Formula & Case & Theory & Remark & Result \\
\hline
a-HfO$_2$ (6.7 OH/nm²) bearing O-MoO$_2$Br* from O-H* + MoO$_2$Br$_2$ → O-MoO$_2$Br* + HBr & reaction MoO2Br* + H2 → MoHOBr(OH)*, 1.19 nm² surface unit cell & rev-vdW-DF2//r2SCAN+rVV10 & not checked against measurements; one patch of a glass that a learned potential made & reaction barrier from the adsorbed state 1.46 eV; apparent barrier (transition state vs. separated reactants) 1.35 eV; reaction energy from the separated reactants to the adsorbed products 0.55 eV \\
clean (110) facet of W & tetrakis(dimethylamido)hafnium adsorbed on a full inhibitor layer of CF3C2H4SH (bound by CF3C2H4SH → C3H4SF3* + ½ H2; 6.1 per nm²), supercell area 1.48 nm², p$_{gas}$ = 10 Pa & transition-state theory on r2SCAN+rVV10 & not checked against measurements; with estimated vibrations & log10 of the equilibrium fractional coverage by the intact molecule at 250 °C, ignoring reactions -10.3 \\
TiN(100) (clean surface) & reaction [C7H8N]* + MoO2Cl2 → Cl* + [C7H8N]MoO2Cl at a full inhibitor layer of p-toluidine (bound by toluidine → C7H8N* + ½ H2; 5.6 per nm²), supercell area 1.78 nm², p$_{gas}$ = 10 Pa & transition-state theory on r2SCAN+rVV10 & not checked against measurements; from a constrained structure, not a true saddle; other bonds change too; the final products' energy is unknown; the top may be a constrained point on the way into the layer; with estimated vibrations & common logarithm of the net per-site reaction rate in s⁻¹ at 250 °C, competition from other reactions ignored -47.0; common logarithm of the net per-site reaction rate in s⁻¹ at 400 °C, competition from other reactions ignored -37.0; common logarithm of the net per-site reaction rate in s⁻¹ at 550 °C, competition from other reactions ignored -30.6 \\
bare WC(0001), W termination & reaction RuCp2 → C10H9Ru* + H* (by C-H scission; RuCp2 = bis(cyclopentadienyl)ruthenium), 0.88 nm² surface unit cell & r2SCAN+rVV10 & this method missed its lab check on barriers; a lower, reacted state exists; the adsorbed molecule has a nearly broken bond; the saddle may be that of another motion & reaction barrier from the adsorbed state 0.46 eV \\
Ru(0001) surface covered by a quarter monolayer of oxygen on hcp sites in a (2×2) pattern & methoxo(methyl)bis(methylcyclopentadienyl)hafnium adsorbed, 1.01 nm² surface unit cell & transition-state theory on rev-vdW-DF2//r2SCAN+rVV10 & not checked against measurements; crowded by its periodic images & Arrhenius E$_a$ for molecular desorption at 250 °C 1.28 eV; decadic logarithm of the molecular desorption rate constant in s⁻¹ at 150 °C 6.4; decadic logarithm of the molecular desorption rate constant in s⁻¹ at 250 °C 9.4; decadic logarithm of the molecular desorption rate constant in s⁻¹ at 350 °C 11.3; decadic logarithm of the molecular desorption rate constant in s⁻¹ at 450 °C 12.7 \\
a-SiO$_2$ (4.1 OH/nm²) & reaction O-H* + TiBr4 → O-TiBr3* + HBr at a full inhibitor layer of (dimethylamino)trimethylsilane (bound by SiMe3(NMe2) + H* → SiC3H9* + C2H7N; 2.8 per nm²), supercell area 1.45 nm², p$_{gas}$ = 10 Pa & transition-state theory on ωB97M-V//r2SCAN+rVV10 & not checked against measurements; one patch of a glass that a learned potential made; the slab has a lower form; with estimated vibrations & log10[k(400 °C)/s⁻¹] for the adsorbed precursor state reacting -2.1 \\
bare Cu(111) & Si(NCO)4 adsorbed on a full inhibitor layer of aniline (bound by aniline → C6H6N* + ½ H2; 5.4 per nm²), less one molecule per cell,, 1.48 nm² cell & transition-state theory on optB88-vdW//r2SCAN+rVV10 & not checked against measurements; with estimated vibrations & decadic logarithm of the molecular desorption rate constant in s⁻¹ at 150 °C 11.8; decadic logarithm of the molecular desorption rate constant in s⁻¹ at 250 °C 13.0 \\
distorted cubic TaN(100), bare & reaction MoO2(acac)2 → C10H13MoO6* + H* (by C-H scission, on the surface's metal atoms; MoO2(acac)2 = bis(acetylacetonato)dioxomolybdenum), 1.54 nm² surface unit cell & optB88-vdW//r2SCAN+rVV10 & r2SCAN+rVV10 missed its lab check on barriers; a structure isn't fully relaxed; crowded by its periodic images; its electronic state is in doubt; other bonds change too; the adsorbed molecule has a nearly broken bond; the ideal slab's distortion is peculiar to this cell & reaction barrier from the adsorbed state 0.47 eV \\